Calculated properties

At the r2SCAN+rVV10 shifted to the HSE06 gap level, Na₂MnHf₂Se₆ (C2/m) shows a refractive index along c* at a wavelength of 589 nm of 2.61, an a-axis refractive index at 589 nm of 3.21 and a refractive index along the b axis at 589 nm of 3.33.
At the r2SCAN+rVV10 shifted to the HSE06 gap level, C15H16F3NO4 (P-1) shows a refractive index for 589 nm light polarised at an angle of 28° to the a-axis of 1.50, a n(589 nm) at 14° from c of 1.74 and a refractive index at 589 nm in a direction 37° from the b axis of 2.04.
According to r2SCAN+rVV10 shifted to the HSE06 gap, Bi₂AlSe₂BrCl₄ (P1̄) has a principal refractive index at 589 nm (axis nearly normal to the ab plane) of 2.51, a refractive index for 589 nm light polarised at an angle of 18° to the a-axis of 2.78 and a refractive index along the b axis at 589 nm of 2.94.
At the r2SCAN+rVV10 shifted to the HSE06 gap level, Y₂SiBr₂ (R3̄m) shows a n(E ⊥ c) at 589 nm of 1.69 and a n (E ∥ c, λ = 589 nm) of 3.16.
According to r2SCAN shifted to the HSE06 gap, Li₂In(HPO₄)(PO₄) (P2₁) has a refractive index for 589 nm light polarised at an angle of 32° to the a-axis of 1.62, a refractive index along the b axis at 589 nm of 1.63 and a n(589 nm) at 45° from c of 1.64.
At the r2SCAN shifted to the HSE06 gap level, CmIO₅ (C2/c) shows a n (E ∥ c, λ = 589 nm) of 2.04, a refractive index along the b axis at 589 nm of 2.06 and a refractive index along a* (λ = 589 nm) of 2.20.
At the r2SCAN shifted to the HSE06 gap level, K₂Cd₃O₄ (C2/c) shows a n(589 nm) at 4° from c of 2.15, a refractive index at 589 nm nearly normal to the bc plane of 2.21 and a refractive index along the b axis at 589 nm of 2.31.
At the r2SCAN shifted to the HSE06 gap level, CdVSbO₆ (P3̄1c) shows a n(E ⊥ c) at 589 nm of 2.51 and a n (E ∥ c, λ = 589 nm) of 2.35.
At the r2SCAN shifted to the HSE06 gap level, Li3CeY2Se6 (C2/m) shows a refractive index along c* at a wavelength of 589 nm of 2.24, an a-axis refractive index at 589 nm of 2.33 and a refractive index along the b axis at 589 nm of 2.34.
According to r2SCAN shifted to the HSE06 gap, Na2SnSiO4(CO3) (P21/m) has a refractive index along the b axis at 589 nm of 1.56, a refractive index at 589 nm nearly normal to the bc plane of 1.59 and a n(589 nm) at 3° from c of 1.63.
At the r2SCAN+U shifted to the HSE06 gap level, Cs₂RbCoF₆ (Immm) shows an a-axis refractive index at 589 nm of 1.55, a refractive index along the b axis at 589 nm of 1.55 and a n (E ∥ c, λ = 589 nm) of 1.53.
According to r2SCAN shifted to the HSE06 gap, lithium indium phosphate (P2₁/c) has a refractive index at 589 nm nearly normal to the bc plane of 1.64, a refractive index along the b axis at 589 nm of 1.64 and a n(589 nm) at 8° from c of 1.65.
Experimentally, YbBO3 (phase not stated) has a refractive index of 1.822 (at 589 nm, greatest principal value). According to r2SCAN shifted to the HSE06 gap, beta-ytterbium borate has a n(E ⊥ c) at 589 nm of 1.77 and a n (E ∥ c, λ = 589 nm) of 1.71.
According to r2SCAN shifted to the HSE06 gap, BaAuO₂ (C2/m) has a n(589 nm) at 10° from c of 2.11, a refractive index along the b axis at 589 nm of 2.43 and a refractive index at 589 nm nearly normal to the bc plane of 2.52.
Measurements on Ge2ON2 (phase not stated) find a refractive index of 1.8 (film, GeO2 layer nitrided by long ammonia anneal). At the r2SCAN shifted to the HSE06 gap level, Ge2ON2 (Cc) shows a refractive index at 589 nm nearly normal to the bc plane of 1.95, a refractive index along the b axis at 589 nm of 2.00 and a n(589 nm) at 7° from c of 2.04.
According to r2SCAN+rVV10 shifted to the HSE06 gap, C₁₁H₁₀O₂ (P1̄) has a refractive index at 589 nm in a direction 4° from the b axis of 1.57, a refractive index for 589 nm light polarised at an angle of 26° to the a-axis of 1.89 and a n(589 nm) at 34° from c of 2.28.